{"compound": "film of Pt (111) on Ga2O3 (01−12) (corundum type)", "method": "r²SCAN+rVV10", "spacing [Å]": 2.02}
{"compound": "Al3Sc(111) on LaScO3(100) (orthorhombic perovskite structure)", "method": "r²SCAN+rVV10", "spacing [Å]": 1.63}